Computed values

the reaction MoCl4* + Si* → MoCl3* + SiCl* on Si-terminated Mo5Si3(110) / harmonic transition-state theory on rev-vdW-DF2 (remark: this method missed its lab check on barriers; the barrier may be far too high, as the path may not begin at the reactant's lowest pose; the path may not begin at the reactant's pose) / log10 of the backward rate constant in s⁻¹ (300 °C, per site at unit coverages): -4.7
GaN(10-10) with OH singly capping each uppermost Ga and H singly capping each uppermost N, at an adsorbed HF loading of 6.1 per nm², 0.99 nm² surface cell / HSE06//r2SCAN+rVV10 (remark: a rebuilt layer, which a real surface needn't reach) / highest occupied level of the slab's upper half (relative to vacuum): -6.56 eV / lowest unoccupied level of the slab's upper half (relative to vacuum): -2.77 eV